Computed values

At the r2SCAN level, YO₂ (P4₂/mnm) shows a formation energy of -2.74 eV atom⁻¹.

At the PBEsol level, In₃Al₂N₂As₃ (R3m) shows a formation energy of -0.15 eV atom⁻¹.

According to PET-OMat-S (machine-learned potential), Ta₃Co₇NiAl (P3m1) has a formation energy of -0.25 eV atom⁻¹.

At the r2SCAN level, Mn₂FeNi₂CoAl₂ (P4̄m2) shows a formation energy of -0.39 eV atom⁻¹.